Calculations on rhombohedral CaC₆ with DFT (r2SCAN) yield an E_f of -0.16 eV/atom.

With MACE-MPA-0 (machine-learned potential), we obtain for Cs2UO4 (I4/mmm) an E_f of -2.79 eV/atom. In the lab, it shows a formation enthalpy of -461 kcal/mol (298 K).

With DFT (r2SCAN), we obtain for rhombohedral Mg₄Pd₃Au (No. 166) an E_f of -0.69 eV/atom.

Calculations on hexagonal HfScNbB₆ (No. 187) with BLYP yield an E_f of -0.84 eV/atom.

Calculations on MgTiZn (P4/nmm) with r2SCAN+D3(BJ) yield an E_f of -0.11 eV/atom.

Calculations on orthorhombic Y₂Te₃ (yttrium(III) telluride) (No. 70) with hybrid DFT (HSE06) yield an E_f of -1.71 eV/atom.

Calculations on Fe5Co4Ni (P4/m) with r2SCAN+rVV10 (remark: doubtful: it includes the strain energy of another functional's geometry) yield an E_f of -0.17 eV/atom.

Calculations on triclinic Ag₃Hg₂In₃Te₂Se₆ (No. 1) with r2SCAN+D4 yield an E_f of -0.40 eV/atom.

With vdW-DF2, we obtain for rhombohedral Sc₂SiSe (No. 166) (remark: doubtful: it includes the strain energy of another functional's geometry) an E_f of -1.15 eV/atom.

With DFT (r2SCAN), we obtain for monoclinic Ta₃VB₄ (No. 8) an E_f of -0.84 eV/atom.

Calculations on monoclinic Rb₂ZrCl₄Br₂ (No. 12) with DFT (r2SCAN) yield an E_f of -2.19 eV/atom.

Calculations on Co2Ir3Al5 (C2/m) with OFR2 (remark: doubtful: it includes the strain energy of another functional's geometry) yield an E_f of -0.81 eV/atom.

With hybrid DFT (HSE06), we obtain for SrCaAg4Ge2S8 (P222) an E_f of -0.81 eV/atom.

With PET-MAD-S 1.6 (machine-learned potential), we obtain for trigonal Ra₄Mg₄Sb₃PH₄ (No. 156) an E_f of -0.81 eV/atom.

Calculations on monoclinic NaO₂Cl (No. 15) with hybrid DFT (HSE06) (remark: doubtful) yield an E_f of -0.61 eV/atom. When it is measured, the formation enthalpy is -72.65 kcal/mol (298 K).

Calculations on orthorhombic CsPbBr₃ (cesium lead bromide) (No. 63) with DFT (LDA) yield an E_f of -1.56 eV/atom.

Calculations on gamma-zirconium monohydride with DFT (r2SCAN) yield an E_f of -0.50 eV/atom.

With DFT (r2SCAN), we obtain for Fr2NaInF6 (Fm-3m) an E_f of -2.97 eV/atom.

With DFT (PBEsol), we obtain for K2SrZn2S4 (C2/m) an E_f of -1.26 eV/atom.

Calculations on PdNiSb (F-43m) with DFT (PBEsol) yield an E_f of -0.23 eV/atom.

With DFT (PBEsol), we obtain for half-Heusler ZrNiGe an E_f of -0.85 eV/atom.

Calculations on monoclinic Sr₄Ir₂NiPtGa₈ (No. 8) with DFT (PBEsol) yield an E_f of -0.57 eV/atom.

Calculations on rhombohedral Ba₃La₂Y₂O₉ (No. 146) with mBEEF (remark: doubtful: it includes the strain energy of another functional's geometry) yield an E_f of -3.46 eV/atom.

With r2SCAN+D3(BJ), we obtain for a two-dimensional crystal of rhombohedral HfSeH₂ (No. 166) (1 layer) an E_f of -0.83 eV/atom.